Calculated properties

compound & symmetry & functional & result \\
\hline
Pd$_3$Au$_2$Al & Cmmm & PET-OMat-S (machine-learned potential) & shear modulus (Hill average) 35.79 GPa; Young's modulus (Hill average) 99.27 GPa; Poisson's ratio (Hill average) 0.387; longitudinal speed of sound in a polycrystal 3.880 km/s; transverse speed of sound in a polycrystal 1.668 km/s; elastic Debye temperature 223.0 K \\
Mg3BeN2O & P4/mmm & CHGNet 0.3.0 (machine-learned potential) & shear modulus (Hill average) 65.14 GPa; Young's modulus (Hill average) 165.1 GPa; elastic constant C11 234.2 GPa; elastic constant C12 69.93 GPa; elastic constant C13 52.78 GPa; elastic constant C33 243.2 GPa \\
SrFeRhAs$_2$ & C2 & PET-OMat-S (machine-learned potential) & shear modulus (Hill average) 32.24 GPa; Young's modulus (Hill average) 83.78 GPa; highest zone-centre vibration of the computed cell 304.4 cm⁻¹; energy relative to the I-4m2 order -22.81 meV/atom; Poisson's ratio (Hill average) 0.299; longitudinal speed of sound in a polycrystal 4.075 km/s \\
VMoB$_2$ & Cm & PET-OMat-S (machine-learned potential) & shear modulus (Hill average) 198.9 GPa; Young's modulus (Hill average) 482.8 GPa; highest zone-centre vibration of the computed cell 732.9 cm⁻¹; energy relative to the Amm2 order 11.24 meV/atom; Poisson's ratio (Hill average) 0.213; longitudinal speed of sound in a polycrystal 8.731 km/s \\
Po$_3$Sb$_2$ & R$\bar{3}$m & PET-MAD-S 1.6+D3(BJ) (machine-learned potential) & shear modulus (Hill average) 15.46 GPa; Young's modulus (Hill average) 41.50 GPa; elastic constant C11 63.67 GPa; elastic constant C12 27.30 GPa; elastic constant C13 38.53 GPa; elastic constant C33 58.15 GPa \\
BaFeSeO6 & P312 & PBEsol & shear modulus (Hill average) 47.85 GPa; Young's modulus (Hill average) 125.4 GPa; elastic constant C11 227.4 GPa; elastic constant C12 101.8 GPa; elastic constant C13 59.18 GPa; elastic constant C33 140.6 GPa \\
Ca$_2$Pt$_2$Zn & Immm & MACE-MPA-0 (machine-learned potential) & shear modulus (Hill average) 33.58 GPa; Young's modulus (Hill average) 86.95 GPa; Poisson's ratio (Hill average) 0.295; longitudinal speed of sound in a polycrystal 3.727 km/s; transverse speed of sound in a polycrystal 2.011 km/s; elastic Debye temperature 240.6 K \\
HfTiO$_4$ & Cmmm & PBEsol & shear modulus (Hill average) 109.4 GPa; Young's modulus (Hill average) 283.2 GPa; Poisson's ratio (Hill average) 0.294; longitudinal speed of sound in a polycrystal 7.279 km/s; transverse speed of sound in a polycrystal 3.929 km/s \\